DFT results

According to ωB97M(2) with measured sublimation enthalpies, the reaction Mo(CH2CHCH2)Cp(CO)2(g) + 3/2 (CH3)2NNH2(g) → Mo(s) + 13/6 CH3CHCH2(g) + 3/2 CH3NCH2(g) + 3/2 HCN(g) + 2 CO(g) (remark: the same calculation in ωB97M-V missed its lab check) has a Δ_rH(298 K) of 2.06 eV.
At the ωB97M-V with measured sublimation enthalpies level, the reaction Ru(MeCp)2(g) + 24 O3(g) → Ru(s) + 12 CO2(g) + 7 H2(g) + 24 O2(g) (remark: this method missed its lab check) shows a Δ_rH(298 K) of -94.91 eV.
According to ωB97M-V with measured sublimation enthalpies, the reaction Rh(EtCp)(chd)(g) + 9/4 (CH3)3CNH2(g) → Rh(s) + 79/8 C2H4(g) + 9/4 HCN(g) (chd: 1,3-cyclohexadiene) (remark: this method missed its lab check) has a Δ_rH(298 K) of 9.37 eV.